* rhombohedral PtNi in #166, (11-20) plane strained biaxially by -1%: r2SCAN meta-GGA mean atomic volume 13 Å³ per atom
* rhombohedral MgZnC2N4 in #166, SL with (m, n) = (1, 1): PET-OMAD-S (machine-learned potential) formation energy from the elements -0.4 eV atom⁻¹
* GeSi3O8 in Pmmm: HSE06 hybrid DFT calculated band gap 6.2 eV
* tetragonal In2GeTe in #122, (001) plane strained biaxially by +1.6%: r2SCAN meta-GGA unit cell dimension a 6.497 Å, c-axis lattice parameter 12.60 Å, density 5.370 g/cc, mean nearest-neighbor separation 2.712 Å, shortest In–neighbor distance in the first coordination shell 2.628 Å, d_max from In to its first coordination shell 2.961 Å
* rhombohedral K2PbSe2O8 in #166, (11-20) biaxial strain, ε∥ = -2.4%, ε⊥ = 0: GLLB-SC calculated band gap 6.1 eV
* trigonal yttrium oxyselenide in #164, (0001) plane strained biaxially by +2.4%: r2SCAN meta-GGA strain energy per atom 12.87 meV per atom, ⟨σ∥⟩ (tension positive) 4.872 GPa
* triclinic CaAlGa3O7 in #1, +2% [010] uniaxial strain, lateral dimensions fixed: r2SCAN meta-GGA calculated minimum direct energy gap 3.534 eV
* Ca3AlO in Pm-3m: TM mean atomic volume 22 Å³ per atom
* orthorhombic TiSi4C5 in #44: r2SCAN meta-GGA ΘD (elastic) 941.8 K
* rhombohedral Ga2Al5P4Sb3 in #160, (11-20) biaxial strain, ε∥ = +4.5%, ε⊥ = 0: SevenNet-l3i5 (machine-learned potential) lowest zone-centre optic mode frequency (negative when imaginary) 33.55 cm⁻¹
* tetragonal K2CdSnO4 in #82: DFT-LDA average electron effective mass 0.36 m₀
* Be3Cd2Zn2S7 in R3m: HLE16 harmonic average of the effective mass of holes over crystal directions 1.010 m₀